First-principles data

Calculations on Cu2ZnSiTe2S2 (Fmm2, no. 42) with DFT-HSE06 yield an average volume per atom of 22.4 A^3/atom.